Simulation summary

We ran PBEsol on HSE06 geometries on an In antisite on the P site (In(P)) in In1 P1 (charge +2, spin 1, about C3v symmetry, nucleus: In with 3 P at 2.52 to 2.55 Å and 1 In at 2.85 Å, 2.85 Å from the atom with the most spin, mean of 3 alike) (remark: the ground state is unsure; the isotropic part lacks core polarization) and found that its ¹¹⁵In isotropic hyperfine constant is 98.2 MHz and its axial hyperfine parameter b for indium-115 (with A∥ = a + 2b) is 39.2 MHz.

When the complex formed by a substitutional Hf impurity at the In site and a native O interstitial (Hf(In)–Oᵢ) in c-In₂O₃ (charge 0, spin 1/2, on the In site with 6 O at a mean 2.19 Å, about C1 symmetry, nucleus: In with 6 O at 2.09 to 2.22 Å, 3.8 Å from the atom with the most spin) is calculated with DD-PBE0 on HSE06 geometries (remark: this charge is never the stable one; the isotropic part lacks core polarization), the ¹¹⁵In isotropic hyperfine constant is -40.1 MHz and the axial hyperfine parameter b for indium-115 (with A∥ = a + 2b) is 3.01 MHz.

We ran DD-PBE0 on HSE06 geometries on Li on Zn's site next to Sn on Ga's site in InGaZnO4 [P2/m] (Ga and Zn ordered in rows, charge +1, spin 1/2, about C1 symmetry, nucleus: In with 6 O at 2.15 to 2.24 Å, 4.61 Å from the atom with the most spin) (remark: the isotropic part lacks core polarization) and found that its ¹¹⁵In isotropic hyperfine constant is -17.7 MHz and its axial hyperfine parameter b for indium-115 (with A∥ = a + 2b) is 0.50 MHz.